First-principles data

orthorhombic Ni-Rh-Al compound NiRh2Al5 (Pmm2, #25) was studied in r2SCAN (remark: doubtful: it includes the strain energy of another functional's geometry), where its formation energy equals -0.62 eV per atom.